Calculated properties

[a mean-field microkinetic model on r²SCAN+rVV10//rev-vdW-DF2 (worse than guessing on published processes)] W deposition on an W(110) substrate by thermal ALD with sequential exposures to WCl₅ and then HCHO, doses: 10 Pa for 2 s then 100 Pa for 10 s, with 5 s purges (remark: this model missed its lab check; saturation is unsure, as dense layers rebuild the surface; no growth of W, with solid C favoured; that may be false, as this functional puts deposition too far uphill): net number of W atoms deposited per unit area per cycle at 100 °C = 0.00 atoms/nm², net number of W atoms deposited per unit area per cycle at 200 °C = 0.00 atoms/nm², net number of W atoms deposited per unit area per cycle at 300 °C = 0.00 atoms/nm², net number of W atoms deposited per unit area per cycle at 400 °C = 0.00 atoms/nm²